Calculated properties

reaction Zr(CH3)(Cp)* → Zr(CH3)* + (Cp)* on Al-terminated D023-ZrAl3(110) by harmonic transition-state theory on r2SCAN+rVV10//rev-vdW-DF2 (remark: the same calculation in rev-vdW-DF2 missed its lab check on barriers) => log10 of the forward rate constant in s⁻¹ (200 °C) -13.0, log10 of the forward rate constant in s⁻¹ (300 °C) -8.2, log10 of the forward rate constant in s⁻¹ (400 °C) -4.9, log10 of the backward rate constant in s⁻¹ (300 °C, per site at unit coverages) 3.2
dissociation of adsorbed SiH2I2 into adsorbed SiHI2 and H on PF3-precovered Ni/Si-terminated NiSi(111) (2.6 PF3/nm²), simulation cell of 1.16 nm² in the surface plane by harmonic transition-state theory on rev-vdW-DF2 (remark: this method missed its lab check on clean surfaces' barriers; it may split as it lands; the barrier may be too high, as the path starts above the reactants' lowest state; the layer rearranges into a higher form than its reference, and a lower one may exist) => log10 of the forward rate constant in s⁻¹ (200 °C) 6.2, log10 of the forward rate constant in s⁻¹ (300 °C) 7.2, log10 of the forward rate constant in s⁻¹ (400 °C) 7.9
surface reaction Al(CH3)2* + RuCl4* ⟶ Al(CH3)2Cl* + RuCl3* on the Al/Ru-terminated RuAl(110) slab by harmonic transition-state theory on r2SCAN+rVV10//rev-vdW-DF2 (remark: the same calculation in rev-vdW-DF2 missed its lab check on barriers; the slab's lower magnetic state isn't used) => log10 of the forward rate constant in s⁻¹ (200 °C, per site at unit coverages) 6.9, log10 of the forward rate constant in s⁻¹ (300 °C, per site at unit coverages) 7.9, log10 of the forward rate constant in s⁻¹ (400 °C, per site at unit coverages) 8.6, log10 of the backward rate constant in s⁻¹ (300 °C, per site at unit coverages) 11.0
reaction Co(EtCp)2* → Co(cyclo[C(CHCH3)CHCHCHCH])(EtCp)* + H* on Si-terminated CoSi2(111) precovered with 2.7 N(CH3)2 per nm², simulation cell of 1.49 nm² in the surface plane by harmonic transition-state theory on r2SCAN+rVV10//rev-vdW-DF2 (remark: the same calculation in rev-vdW-DF2 missed its lab check on clean surfaces' barriers; may be too fast, as any rise to the separated fragments isn't counted) => log10 of the forward rate constant in s⁻¹ (200 °C) 0.9, log10 of the forward rate constant in s⁻¹ (300 °C) 3.1, log10 of the forward rate constant in s⁻¹ (400 °C) 4.6, log10 of the reaction probability per collision from the gas (300 °C, if the layer doesn't block it) -3.7